First-principles data

At the PBEsol level, ZnScGaS3Te (P1, no. 1) shows an ε(0) of 12.5.
At the AM05+SOC level, Hf2ZrS3Te3 (P3m1) shows an electronic DOS in a window of about ±0.2 eV centered on the Fermi energy of 0.320 states/eV per atom.
According to LDA, GaBrI2 (Cm, no. 8) (on the lattice of AlBrI2) has a wavenumber of the lowest-lying optical phonon at the Brillouin zone centre (negative if imaginary) of 32.06 cm⁻¹.
According to HSE06, Ta2Al3Sn (Fmmm, no. 69) has an electronic DOS in a window of about ±0.2 eV centered on the Fermi energy of 0.204 states/eV per atom.
At the HSE06 level, SrCu3Zn2 (P6/mmm, no. 191) shows a calculated band gap of 0.00 eV.
At the r2SCAN level, ordered LiAl0.5In0.5Se2 (I-4, no. 82) (remark: without LO-TO splitting) shows a highest-frequency Γ mode without LO–TO splitting of 362 cm⁻¹.
According to r2SCAN, Mg4Ta2O9 (P63/m, no. 176) has a wavenumber of the lowest-lying optical phonon at the Brillouin zone centre (negative if imaginary) of -149.0 cm⁻¹, an ε_∞ (isotropic average) of 3.495, a zero-frequency electronic refractive index (directional average) of 1.870 and a birefringence Δn (n_e − n_o) of -0.117.
At the PBEsol level, ordered Rb0.5Li0.5Br (Immm, no. 71) (at 1.5 GPa) (remark: without LO-TO splitting) shows a highest-frequency Γ mode without LO–TO splitting of 401 cm⁻¹.
At the HISS level, ordered Sr1.5Ca0.5Pt2Ga (C2, no. 5) shows an electronic DOS in a window of about ±0.4 eV centered on the Fermi energy of 0.334 states/eV per atom and a Ca2Pt2Ga–Sr2Pt2Ga mixing energy (Immm endmembers as reference) of 6.266 meV per atom.
According to LAK, ordered Mg0.5Cd0.5Y (P4mm, no. 99) has an electronic DOS in a window of about ±0.2 eV centered on the Fermi energy of 0.969 states/eV per atom and a Fermi velocity averaged over the Fermi surface of 3.837 10⁵ m/s.
According to HSE06, InB4P3As2 (Imm2) has a calculated E_g^dir of 0.852 eV.
According to r2SCAN, Pb8S3Se4Te (R3m) (remark: without LO-TO splitting) has a highest-frequency Γ mode without LO–TO splitting of 219 cm⁻¹.
According to r2SCAN+D3(BJ)-ATM, Cs2PoI6 (I4/m, no. 87) has an ε_∞ (isotropic average) of 4.472, a zero-frequency electronic refractive index (directional average) of 2.115 and a birefringence Δn (n_e − n_o) of -0.007.
At the r2SCAN level, YScCu2Ge2 (P3m1, no. 156) shows an E_form of -0.75 eV/atom.
According to SevenNet-l3i5 (machine-learned potential), ZrTaSi2Te2 (Imma) (remark: doubtful: it includes the strain energy of another functional's geometry) has an E_form of -0.61 eV/atom.
At the PET-MAD-S 1.6 (machine-learned potential) level, MgZrAu2 (P63/mmc, no. 194) shows an E_form of -0.58 eV/atom.
At the r2SCAN level, KAlSnO4 (I-4, no. 82) shows a wavenumber of the lowest-lying optical phonon at the Brillouin zone centre (negative if imaginary) of 97.54 cm⁻¹, an ε_∞ (isotropic average) of 2.606, a zero-frequency electronic refractive index (directional average) of 1.614 and a birefringence Δn (n_e − n_o) of -0.011.
According to PBEsol, In3Ga2Bi2 (C2/m) has a wavenumber of the lowest-lying optical phonon at the Brillouin zone centre (negative if imaginary) of 24.82 cm⁻¹.
According to PBEsol, K2AlF6 (P-3m1, no. 164) has an E_form of -2.84 eV/atom.
At the PBEsol level, ordered MgTe0.2Se0.8 (Immm, no. 71) shows a v_t (polycrystal) of 3.052 km/s and a Debye temperature derived from elastic moduli of 362.6 K.
At the PBEsol+U level, ZnCrF6 (R-3, no. 148) (+1.2% uniaxial strain along [0001]) shows a magnetic moment per atom of 0.25 Bohr magnetons per atom.
According to HSE06, VHfTaC3 (Imm2, no. 44) has an E_form of -0.71 eV/atom.
According to HSE06, MgSnBr6 (R-3, no. 148) has a calculated E_g^dir of 2.215 eV.
At the GLLB-SC level, ordered Mg0.5Zn0.5SiAs2 (I-4, no. 82) (remark: doubtful) shows an electron effective mass of 0.18 mₑ.